Calculated properties

DFT-r2SCAN gives the (10-10) surface of Mo2GaC MAX phase (space group P63/mmc) a surface formation energy of 1.69 J/m2.
r2SCAN+rVV10 gives In3MgPd (space group I4mm, tetragonal) a ρ_calc of 7.42 g/cm3, an E_compound − E_competing phases of 85 meV atom⁻¹, an energy of cohesion of 3.11 eV/atom and a DOS(E_F) of 0.37 per eV per atom.
the study of adsorption in HSE06+D4 (starting from r2SCAN's structures) predicts that a (01-12) slab of Ba3Lu4O9 (space group R32, rhombohedral) has a HSE06-D4 E_ad of F of -0.091 eV.
B3LYP predicts that Au32SeS15 (space group P-43m) has a theoretical band gap E_g of 3.18 eV.
DFT-r2SCAN gives Pr3Pt3Sb4 (space group I-43d) a V/N of 24.9 Å3/atom.
DFT-r2SCAN predicts that Co5Fe2Ni5 (space group P4/mmm, tetragonal) has a ρ_calc of 8.93 g/cm3, an E_compound − E_competing phases of 49 meV atom⁻¹, an energy of cohesion of 4.73 eV/atom and a DOS(E_F) of 0.63 per eV per atom.
r2SCAN+U predicts that LiNbO3-type lead nickelate has a ρ_calc of 8.81 g/cm3 and an E_compound − E_competing phases of -19 meV atom⁻¹.
DFT-r2SCAN predicts that Co47Ga16Sn (space group Fmm2, orthorhombic) has a maximum local magnetic moment of 2.18 μB, a spontaneous magnetization of 1.21 T, an absolute DOS spin polarization at E_F of 51 % and an energy by which FM order is favored over the best competing order of 45 meV per magnetic atom.
DFT-r2SCAN predicts that a (100) slab of C15 Mo2Zr (space group Fd-3m, cubic) has a workfunction of 3.76 eV.
DFT (LDA) gives titanium(II) selenide (TiSe) (space group P6_3/mmc, hexagonal) a G of 86 GPa and a Young's modulus of elasticity of 214 GPa.
r2SCAN+rVV10 predicts that copper zinc tin selenide (Cu2ZnSnSe4) (space group I-42m, tetragonal) has an elongation of the equilibrium morphology of 1, a Wulff shape flatness of 1.24, a dominant facet family's share of the equilibrium crystal shape (ECS) area of 27 %, an average surface energy of the equilibrium crystal shape of 0.574 J/m2, a formation energy E_f of 5 nm NPs of -0.355 eV/atom and a Wulff shape sphericity Ψ of 0.95.
DFT-r2SCAN predicts that La2N3Zr (space group P-3m1, trigonal) has a G of 94 GPa and a Young's modulus of elasticity of 237 GPa.